{"compound": "gaseous MoEt⁻", "system": "quintet, anion of: ethylmolybdenum", "method": "PBE0-D3(BJ)//ωB97X-D3(BJ)", "remark": "the singlet is spin-contaminated, so the true gap may differ much", "electronic energy of the singlet relative to the quintet [eV]": 0.80}
{"compound": "bare NiSi(010) surface, indexed in Pnma with b as the shortest axis", "system": "reaction Ru(tmm)(CO)3 → Ru(tmm)(CO)2* + CO* (with further changes of bonds; Ru(tmm)(CO)3 = tricarbonyl(trimethylenemethane)ruthenium), simulation cell cross-section 1.13 nm²", "method": "optB88-vdW//r2SCAN+rVV10", "remark": "r2SCAN+rVV10 missed its lab check on barriers; a lower, reacted state exists; the adsorbed molecule has a nearly broken bond; the slab has a lower form", "activation barrier (from the adsorbed state) [eV]": 0.45}
{"compound": "non-crystalline In–Ga–Zn oxide with [In]:[Ga]:[Zn] = 1:2:1", "system": "O atom (neighbours Ga at 1.86 Å (which has 5 O), Zn at 1.88 Å (4 O), In at 2.20 Å (5 O); 3.08 Å from the defect) at an O vacancy (charge 0; the missing O was bonded to 3 In; nearest metals In at 1.8 Å, In at 2.0 Å, In at 2.6 Å, Ga at 3.4 Å and Ga at 4.0 Å)", "method": "DFT (r2SCAN)", "remark": "not checked against measurements; a learned potential made the glass; includes a lasting rearrangement of the glass; with the core hole its sign may differ", "initial-state O 1s binding-energy shift (relative to its element's mean in the defect-free film) [eV]": -0.92, "initial-state O 1s binding-energy shift (relative to the same atom without the defect) [eV]": -0.63}
{"compound": "fcc Cu(111) slab with one N adsorbate atom per surface supercell", "system": "in-plane cell area 89 Å²", "method": "r2SCAN + Boltzmann transport", "remark": "this method missed its lab check", "diffuseness 1 - p of electron scattering (share of drift momentum lost, 0 if specular)": 0.548, "added resistivity times thickness per surface of a thick film [μΩ cm nm]": 6.39, "diffuse-scattering cross-section per defect [Å²]": 30.9, "rise in resistivity times thickness over the clean surface's, scaled to one defect per nm² [μΩ cm nm]": 3.60}
{"compound": "IrSi (iridium monosilicide)", "space_group": "Pnma, No. 62", "system": "carbon trapped by the iridium vacancy, 3 Si and 1 Ir around the carbon atom", "method": "PBEsol on rescaled r2SCAN geometries", "remark": "not checked against measurements", "binding energy of interstitial C to the vacancy (positive if they attract, without zero-point energy) [eV]": 0.54, "binding energy of interstitial C to the vacancy (positive if they attract, with zero-point energy from r2SCAN) [eV]": 0.53}
{"compound": "As–Cd pair (neutral atoms, isolated)", "system": "lowest state identified, atoms colliding head-on, vs. initial relative kinetic energy", "method": "scalar-relativistic CCSD(T)", "remark": "not checked against measurements", "distance of closest approach (at 1 eV) [Å]": 2.169, "distance of closest approach (at 3 eV) [Å]": 1.928, "distance of closest approach (at 10 eV) [Å]": 1.656, "distance of closest approach (at 30 eV) [Å]": 1.397, "distance of closest approach (at 100 eV) [Å]": 1.124, "distance of closest approach (at 300 eV) [Å]": 0.894}
{"compound": "diamond (carbon)", "system": "substitutional lanthanum", "method": "hybrid DFT (HSE06)", "remark": "not checked against measurements", "lowest stable charge [e]": -1}
{"compound": "gaseous SnF2Cl", "system": "name: chlorodifluorotin", "method": "ωB97M-V//ωB97X-D3(BJ)", "change in the cation's energy on relaxing from the neutral's geometry [eV]": -1.04, "change in the anion's energy on relaxing from the neutral's geometry [eV]": -0.69}
{"compound": "gas-phase reaction SiCl3(CH2CH2CH3) + Si(OCH3)(OSiH3)3 → Si(OSiH3)3(OSiCl2(CH2CH2CH3)) + CH3Cl", "system": "second reactant: a molecular model of a methoxy group; surface modeled: silica", "method": "r2SCAN-D4//ωB97X-D3(BJ)", "remark": "not checked against measurements", "activation enthalpy at 298 K (from separated reactants, singlet path) [kJ/mol]": 210.7}
{"compound": "V_O + F near the interface of a-Al2O3 on a-InGaZn4O7", "system": "depth in a-Al2O3 = 1.9 Å, relative to interface 1", "method": "HISS", "remark": "one site in one model; a lower structure may be missing; not checked against measurements", "binding energy (positive if bound) relative to a free F atom (Fermi level at the VBM of amorphous InGaZn4O7) [eV]": 2.00, "binding energy (positive if bound) relative to a free F atom (Fermi level at mid-gap of amorphous InGaZn4O7) [eV]": 3.70, "binding energy (positive if bound) relative to a free F atom (Fermi level at the CBM of amorphous InGaZn4O7) [eV]": 5.39}
{"compound": "bare RuAl(110)", "system": "Si atom (bonded to 4 O, and to Ru of the surface) of intact adsorbed Si(OEt)4, coverage 1.00 per nm²", "method": "r2SCAN ΔSCF on r2SCAN+rVV10 geometries", "remark": "not checked against measurements; at best metastable, as a reacted form is lower", "core-level Si 2p3/2 binding-energy shift (relative to Si bonded to 4 O in gaseous Si(OEt)4, after adding the adsorbate-free surface's work function) [eV]": -1.48, "initial-state part of the Si 2p3/2 shift (relative to Si bonded to 4 O in gaseous Si(OEt)4, after adding the adsorbate-free surface's work function) [eV]": 1.42, "final-state (screening) part of the Si 2p3/2 shift (relative to Si bonded to 4 O in gaseous Si(OEt)4, after adding the adsorbate-free surface's work function) [eV]": -2.90}
{"compound": "W(NtBu)2(NMe2)2 adsorbed on bare W(110)", "system": "coverage 0.67 per nm², reacted: split into WC10H24N3 (on W) and C2H6N (on W), 1 W-N bond opened", "method": "rev-vdW-DF2", "remark": "the same calculation in r2SCAN+rVV10 missed its lab check; other products may be lower", "reactive adsorption energy from the gas (negative if exothermic) [eV]": -4.92}
{"compound": "interstitial fluorine just below the silicon-terminated (111) surface of CoSi2", "system": "least tightly bound of 5 adsorbed F per cell (10.1 per nm²), incorporated at its most favorable site 2.58 to 5.16 Å into the slab, with the others kept on the surface", "method": "rev-vdW-DF2", "height of F above the clean surface's top atoms [Å]": -3.37, "distance from F to the nearest Si [Å]": 1.82, "distance from F to the nearest Co [Å]": 1.97, "distance from F to the nearest other F of the layer [Å]": 5.10, "Bader charge of F [e]": -0.95}
{"compound": "amorphous InGaZnO4 of low density (5.24 g/cm³)", "system": "O atom (bonded to 1 Ga and 3 Zn; 2.88 Å from the defect) at interstitial H (charge -1; as H on metal; nearest metals Zn at 1.7 Å, Zn at 1.8 Å, Zn at 3.5 Å, Ga at 3.6 Å and In at 3.7 Å)", "method": "DFT (r2SCAN)", "remark": "not checked against measurements; a learned potential made the glass; usually not the lowest form at this charge; includes a lasting rearrangement of the glass; without the cell's charged background, about 0.2 eV higher per unit of positive charge; with the core hole its sign may differ", "initial-state O 1s binding-energy shift (relative to its element's mean in the defect-free film) [eV]": 0.14, "initial-state O 1s binding-energy shift (relative to the same atom without the defect) [eV]": -0.26}
{"compound": "SnNi4Sc", "space_group": "F-43m, No. 216", "system": "r2SCAN-optimized geometry", "method": "r2SCAN+SOC", "mean Fermi velocity [×10⁵ m/s]": 2.74}
{"compound": "W_4 on clean TiC(100)", "system": "prior to any reaction with the substrate", "method": "r2SCAN+rVV10", "remark": "this method missed its lab check", "energy of the heaped or upright form less the flat-lying form [eV]": 3.18}
{"compound": "bare TiN(100)", "system": "reaction Mo(PhEt)2 → Mo(PhEt)* + PhEt* (Mo(PhEt)2 = bis(ethylbenzene)molybdenum) at a full inhibitor layer of 3-hexyne (bound by hexyne → C6H9* + ½ H2; 2.8 per nm²), less one molecule per cell,, 1.78 nm² cell", "method": "r2SCAN+rVV10", "remark": "not checked against measurements; a structure isn't fully relaxed; other bonds change too; the inhibitors move aside, over an unknown barrier", "reaction energy (from the separated reactants to the adsorbed products) [eV]": -0.81}
{"compound": "gas-phase negative ion formation via e⁻ + RhOCl → RhCl⁻ + O", "method": "B2GP-PLYP-D3(BJ)//ωB97X-D3(BJ)", "remark": "not checked against measurements", "thermochemical threshold energy at 0 K [eV]": 2.64}
{"compound": "N(CH3)2 adlayer on the Si-terminated PtSi(011) surface (axes b < a < c)", "system": "cell cross-section 1.58 nm^2", "method": "r2SCAN+rVV10//rev-vdW-DF2", "remark": "not checked against measurements", "mean formation energy per adsorbate (0.6 per nm², against CH4(g), NH3(g) and H2(g)) [eV]": 0.50, "mean formation energy per adsorbate (1.9 per nm², against CH4(g), NH3(g) and H2(g)) [eV]": 0.50, "mean formation energy per adsorbate (2.5 per nm², against CH4(g), NH3(g) and H2(g)) [eV]": 0.51, "mean formation energy per adsorbate (3.2 per nm², against CH4(g), NH3(g) and H2(g)) [eV]": 0.52, "mean formation energy per adsorbate (3.8 per nm², against CH4(g), NH3(g) and H2(g)) [eV]": 0.54, "mean formation energy per adsorbate (4.4 per nm², against CH4(g), NH3(g) and H2(g)) [eV]": 0.58}
{"compound": "PCl3 on fluorinated monoclinic HfO2(-111) with 18.3 F/nm²", "system": "not dissociated, surface concentration 0.76E14 cm-2", "method": "r2SCAN+rVV10", "remark": "the surface is metastable, as it has a lower form", "deformation energy of the surface [eV]": 0.13, "deformation energy of the adsorbate [eV]": 0.03, "interaction energy of the deformed adsorbate and surface [eV]": -0.72, "nonlocal dispersion term of the adsorption energy [eV]": -0.39, "zero-point energy change on adsorption [eV]": 0.03, "highest harmonic wavenumber of the adsorbate [cm-1]": 522}
{"compound": "amorphous In-Ga-Zn oxide (In:Ga:Zn = 1:4:1)", "system": "O atom (bonded to 1 In, 1 Ga and 1 Zn; 1.87 Å from the defect) at interstitial H (charge -1; as a hydroxyl; nearest metals Ga at 2.4 Å, Zn at 2.5 Å, Zn at 2.5 Å, Ga at 2.8 Å and In at 3.0 Å)", "method": "LAK on r2SCAN geometries", "remark": "such values missed their lab check; a learned potential made the glass; it may ionize in a larger cell; metals trap two of the electrons, and in HSE06 such forms are almost never as stable as charge +1", "quadrupole coupling C_Q of ¹⁷O [MHz]": 2.90}
{"compound": "H2 adsorbate on a clean InP(110) substrate", "system": "not dissociated, surface concentration 0.68E14 cm-2", "method": "rev-vdW-DF2//r2SCAN+rVV10", "remark": "the same calculation in r2SCAN+rVV10 missed its lab check", "adsorption energy (negative if bound) [eV]": -0.07}
{"compound": "hydrolytic Si–N scission by H3O⁺(aq) in SiH(NH2)2-NHSiH3 (H-rich nitride/polysilazane cluster model)", "system": "3 additional explicit water molecules, 1 M etchant, associative mechanism", "method": "LC-ωPBE-D3(BJ)/SMD//B3LYP-D4", "remark": "this method missed its lab check", "Gibbs energy of the reactant complex relative to the separated reactants (25 °C) [kJ/mol]": -15.4, "Gibbs energy of the first transition state relative to the separated reactants (Si-O forms, 25 °C) [kJ/mol]": -1.1, "Gibbs energy of the first intermediate relative to the separated reactants (adduct, 25 °C) [kJ/mol]": -26.6, "Gibbs energy of the second intermediate relative to the separated reactants (adduct, 25 °C) [kJ/mol]": -0.4, "Gibbs energy of the third intermediate relative to the separated reactants (adduct, 25 °C) [kJ/mol]": -73.2, "Gibbs energy of the fourth transition state relative to the separated reactants (Si-O forms, 25 °C) [kJ/mol]": -32.6}
{"compound": "bare C54-TiSi2(001)", "system": "C atom (in C2H6N; bonded to 3 H and N; one of 2 alike) of reacted Ta(NMe2)5 (split into C8H24N4Ta (on Si and Ti) and C2H6N (on Ti)), coverage 0.64 per nm²", "method": "RPBE ΔSCF on r2SCAN+rVV10 geometries", "remark": "its lab check passed, but had no case like this; the thin slab distorts; the surface is metastable, as it has a lower form; other products may be lower", "core-level C 1s binding energy (from the Fermi level, calibrated to one measured line) [eV]": 285.45}
{"compound": "gaseous Zr(OSiH2OSiH2N(CH3)2)(N(CH3)2)3", "method": "ωB97X-D3(BJ)", "dipole moment [D]": 3.29}
{"compound": "electron-impact ion-pair formation from gas-phase GeH3(SH) giving GeH2(SH)⁺ and H⁻", "method": "r2SCAN-D4//ωB97X-D3(BJ)", "remark": "not checked against measurements", "thermochemical threshold energy at 0 K [eV]": 10.08}
{"compound": "5-layer stack of WSe2 in AbA BcB CbC AcA CbC stacking", "system": "stacking notation starts at the bottom, capitals mark anions", "method": "HSE06 on r2SCAN+rVV10 geometries", "remark": "not checked against measurements", "calculated band gap [eV]": 1.63}
{"compound": "near-interface trivalent silicon (two Si back bonds, one O back bond), HfO2 on Si(001)", "system": "0.4 Å into the Si from interface 1, the upper (001) face of Si against HfO2, total charge 0, reaction: Si• + H2 → Si-H + H", "method": "r2SCAN + harmonic transition-state theory", "remark": "one path at one site in one model; the released atom ends up bonded, not free; only H's modes are counted, with one too many at the saddle; no tunnelling; the same calculation in HSE06 missed its lab check", "kinetic isotope effect on the forward rate, hydrogen over deuterium (at 125 °C)": 2.9, "kinetic isotope effect on the forward rate, hydrogen over deuterium (at 400 °C)": 1.8}
{"compound": "clean (0001) surface of ruthenium", "system": "Si atom (in C3H9Si; bonded to 3 C, and to 3 Ru of the surface) of reacted SiHMe3 (split into C3H9Si (on Ru) and H (on Ru)), adsorption density 0.99 nm⁻²", "method": "PBEsol ΔSCF on r2SCAN+rVV10 geometries", "remark": "its lab check passed, but had no case like this; other products may be lower", "core-level Si 2p3/2 binding energy (from the Fermi level, calibrated to one measured line) [eV]": 99.70}
{"compound": "cyclo-CH2CH2CH2CH2CH2CH adsorbed on Ni(111)", "method": "rev-vdW-DF2", "net Bader charge on the adsorbate [e]": -0.11, "work function change on adsorption (one adsorbate per 0.85 nm²) [eV]": -0.89, "highest harmonic wavenumber of the adsorbate [cm-1]": 2962}
{"compound": "CO⁺ + Mo(CO)4(PF3) + 2e⁻ fragmentation channel of gas-phase Mo(CO)5(PF3) under electron impact", "method": "r2SCAN-D4//ωB97X-D3(BJ)", "remark": "not checked against measurements", "thermochemical threshold energy at 0 K [eV]": 15.62}
{"compound": "In-Zn-O in the amorphous phase (In:Zn at. ratio 5:1)", "system": "In atom (neighbours O at 2.02, 2.11, 2.20 and 2.22 Å; nearest metal Zn at 2.77 Å; 1.6 Å from the defect) with the most spin in its sphere at an O vacancy (charge +1; the missing O was bonded to 2 In and 1 Zn; nearest metals In at 1.6 Å, Zn at 2.1 Å, In at 2.5 Å, In at 2.6 Å and Zn at 2.7 Å)", "method": "HSE06 on r2SCAN geometries", "remark": "not checked against measurements; a learned potential made the glass; it may ionize in a larger cell; this method's Ga and In couplings were 30 to 70% too small in two measured radicals; the isotropic part lacks core polarization; this form is never the stable one in HSE06", "isotropic ¹¹⁵In hyperfine coupling [MHz]": 1954, "principal ¹¹⁵In hyperfine value (smallest in size) [MHz]": 1888, "principal ¹¹⁵In hyperfine value (middle in size) [MHz]": 1895, "principal ¹¹⁵In hyperfine value (largest in size) [MHz]": 2080}